First-principles data

r²SCAN gives DyRh2Zn20 (#227) a n(Dy 5d) per atom summed over filled states of 3.5, a barycentre of the filled part of the Dy 5d band referenced to the Fermi energy of -2.12 eV, a n(Rh 4d) per atom summed over filled states of 8.8, a barycentre of the filled part of the Rh 4d band referenced to the Fermi energy of -2.97 eV, a n(Zn 3d) per atom summed over filled states of 10 and a barycentre of the filled part of the Zn 3d band referenced to the Fermi energy of -7.55 eV.

r²SCAN gives YScZnGa (F-43m) a n(Y 4d) per atom summed over filled states of 2.5, a barycentre of the filled part of the Y 4d band referenced to the Fermi energy of -2.13 eV, a n(Sc 3d) per atom summed over filled states of 1.9, a barycentre of the filled part of the Sc 3d band referenced to the Fermi energy of -1.52 eV, a n(Zn 3d) per atom summed over filled states of 9.9 and a barycentre of the filled part of the Zn 3d band referenced to the Fermi energy of -7.40 eV.

r²SCAN+rVV10 predicts that Sr2C2At (#15) has a n(C 2p) per atom summed over filled states of 3.4, a barycentre of the filled part of the C 2p band referenced to the Fermi energy of -4.74 eV, a n(At 6p) per atom summed over filled states of 5.7 and a barycentre of the filled part of the At 6p band referenced to the Fermi energy of -4.96 eV.

r²SCAN predicts that La2Pt4GeSi3 (#115) has a n(Ge 4s) per atom summed over filled states of 1.4, a barycentre of the filled part of the Ge 4s band referenced to the Fermi energy of -9.34 eV, a n(Ge 4p) per atom summed over filled states of 2.7, a barycentre of the filled part of the Ge 4p band referenced to the Fermi energy of -3.94 eV, a n(Si 3p) per atom summed over filled states of 2.8 and a barycentre of the filled part of the Si 3p band referenced to the Fermi energy of -3.92 eV.

r²SCAN+rVV10 predicts that Ba2LaInSe5 (#36) has a n(Ba 5p) per atom summed over filled states of 6.0, a centre of gravity of the occupied Ba 5p states with respect to the top of the valence band of -12.10 eV, a n(La 5d) per atom summed over filled states of 1.8, a n(La 4f) per atom summed over filled states of 0.2, a centre of gravity of the occupied La 4f states with respect to the top of the valence band of -0.81 eV and a n(In 5s) per atom summed over filled states of 1.0.

r²SCAN+rVV10 predicts that Rb2LiCaI5 (#36) has a n(Rb 4p) per atom summed over filled states of 6.0, a centre of gravity of the occupied Rb 4p states with respect to the top of the valence band of -9.64 eV, a n(I 5p) per atom summed over filled states of 5.7 and a centre of gravity of the occupied I 5p states with respect to the top of the valence band of -1.07 eV.

r²SCAN gives Mn5Al2B2 (#64) a n(Mn 3d) per atom summed over filled states of 5.8, a barycentre of the filled part of the Mn 3d band referenced to the Fermi energy of -2.66 eV, a n(Al 3p) per atom summed over filled states of 2.4, a barycentre of the filled part of the Al 3p band referenced to the Fermi energy of -3.71 eV, a n(B 2p) per atom summed over filled states of 2.8 and a barycentre of the filled part of the B 2p band referenced to the Fermi energy of -4.60 eV.

r²SCAN predicts that SrAl2O4 (#178) has a n(Al 3p) per atom summed over filled states of 0.7, a centre of gravity of the occupied Al 3p states with respect to the top of the valence band of -2.90 eV, a n(O 2p) per atom summed over filled states of 5.3 and a centre of gravity of the occupied O 2p states with respect to the top of the valence band of -1.89 eV.

r²SCAN+U predicts that Cs2RbPuF6 (#225) has a n(Pu 5f) per atom summed over filled states of 5.2, a centre of gravity of the occupied Pu 5f states with respect to the top of the valence band of -0.36 eV, a n(F 2p) per atom summed over filled states of 5.6 and a centre of gravity of the occupied F 2p states with respect to the top of the valence band of -5.16 eV.

r²SCAN predicts that NiPt6Cu (C2/m) has a n(Ni 3d) per atom summed over filled states of 8.7, a barycentre of the filled part of the Ni 3d band referenced to the Fermi energy of -2.17 eV, a n(Pt 5d) per atom summed over filled states of 9.0, a barycentre of the filled part of the Pt 5d band referenced to the Fermi energy of -3.52 eV, a n(Cu 3d) per atom summed over filled states of 9.7 and a barycentre of the filled part of the Cu 3d band referenced to the Fermi energy of -2.41 eV.

r²SCAN gives ordered Mg0.5Zn0.5O (#166) a n(Zn 3d) per atom summed over filled states of 9.9, a centre of gravity of the occupied Zn 3d states with respect to the top of the valence band of -4.38 eV, a n(O 2p) per atom summed over filled states of 5.5 and a centre of gravity of the occupied O 2p states with respect to the top of the valence band of -2.45 eV.

r²SCAN+rVV10 predicts that C14H14N2O4Zn (#2) has a n(N 2p) per atom summed over filled states of 3.6, a centre of gravity of the occupied N 2p states with respect to the top of the valence band of -4.49 eV, a n(H 1s) per atom summed over filled states of 0.7, a centre of gravity of the occupied H 1s states with respect to the top of the valence band of -5.39 eV, a n(Zn 3d) per atom summed over filled states of 10 and a centre of gravity of the occupied Zn 3d states with respect to the top of the valence band of -3.94 eV.